Computed values

Compound  Symmetry  Case  Functional  Remark  Result  lab value
Hf2SnSiO8  #35  -  DFT-r2SCAN  -  calculated band gap 3.66 eV  -
YCr3Fe4O12  #12  -  PBE+U  -  volume 10.7 Å³ per atom  -
B2 LaMg  #221  -  PET-MAD-S 1.6 (machine-learned potential)  -  energy of formation -0.13 eV per atom  formation enthalpy -24.3 kJ/mol (298 K)
In4Se3S  P3m1  -  HSE06@PBE  -  calculated band gap 1.01 eV  -
ZrTaVSi6  #3  -  DFT-PBEsol  -  volume 14.4 Å³ per atom  -
HfTi2Ni2Si3  #6  +3% (001) biaxial strain, out-of-plane dimension fixed  DFT-PBEsol  -  density of states within about 0.2 eV of the Fermi level 1.034 states/eV per atom; energy relative to the unstrained cell 22.03 meV/atom; mean in-plane stress, positive in tension 7.979 GPa  -
In4As3P  #215  -  DFT (LDA)  -  volume 26.5 Å³ per atom  -
CsHfF3  #221  -  DFT-PBEsol  without LO-TO splitting  top optical phonon 363 cm⁻¹  -